Q: What does HSE06 on r2SCAN geometries give for a Ga atom (bonded to 4 O; 3.08 Å from the defect) at interstitial H (charge -1; as H on metal; nearest metals Zn at 1.7 Å, Ga at 1.8 Å, Zn at 2.2 Å, Ga at 2.9 Å and Ga at 3.1 Å) in amorphous InGaZnO4 of low density (5.53 g/cm³) (remark: such values missed their lab check; a learned potential made the glass; usually not the lowest form at this charge)?
A: The nuclear quadrupole coupling constant C_Q of ⁷¹Ga is 18.7 MHz.